* LiZn2GaO4 (I-42m): PBEsol+SOC me* 0.27 mₑ
* tetragonal CdSb₂ (No. 96): HSE12+SOC me* 0.13 mₑ
* monoclinic RbCs₃Br₈ (No. 8): r²SCAN+SOC (remark: doubtful) me* 1.17 mₑ
* trigonal PtAgNaH₆ (No. 149): TASK me* 0.60 mₑ
* monoclinic BiLaNa₂TeS₃ (No. 6): optB88-vdW (remark: doubtful) me* 0.27 mₑ
* tetragonal In₅P₂As₃ (No. 119): r²SCAN+D3(BJ)-ATM me* 0.04 mₑ
* rhombohedral CdK₂RbCsAs₂ (No. 160): SCAN+rVV10 me* 0.27 mₑ
* tetragonal Ca₃SrS₄ (No. 123): mBEEF (remark: doubtful) me* 0.46 mₑ